{"formula": "RbKH2I4", "sg": "I422, No. 97", "case": "I422 order with 33% unlike pairs", "xc": "r2SCAN", "ΔE relative to the I422 ordered structure (100% unlike pairs) [meV atom⁻¹]": -1.090}